Simulation summary

We ran transition-state theory on r²SCAN+rVV10 on methoxo(methyl)bis(methylcyclopentadienyl)hafnium adsorbed on a full inhibitor layer of butanethiol (bound by BuSH → C4H9* + S* + ½ H2; 2.7 per nm²) on bare tungsten(110) (A = 1.48 nm² per cell) (remark: not checked against measurements; with estimated vibrations) and found that its Arrhenius E_des for intact molecular desorption at 250 °C is 0.80 eV, its log10 of the prefactor of molecular desorption in s⁻¹ at 250 °C is 18.8, its log10 of the molecular desorption rate constant in s⁻¹ at 150 °C is 9.2, its log10 of the molecular desorption rate constant in s⁻¹ at 250 °C is 11.1 and its log10 of the molecular desorption rate constant in s⁻¹ at 350 °C is 12.3.
When tetrakis(dimethylamido)molybdenum adsorbed on bare cobalt(0001) (A = 0.84 nm² per cell) is calculated with transition-state theory on rev-vdW-DF2//r²SCAN+rVV10 (remark: this method missed its lab check on desorption; crowded by its periodic images), the Arrhenius E_des for intact molecular desorption at 250 °C is 2.43 eV, the log10 of the molecular desorption rate constant in s⁻¹ at 150 °C is -6.4, the log10 of the molecular desorption rate constant in s⁻¹ at 250 °C is -0.9, the log10 of the molecular desorption rate constant in s⁻¹ at 350 °C is 2.8 and the log10 of the molecular desorption rate constant in s⁻¹ at 450 °C is 5.5.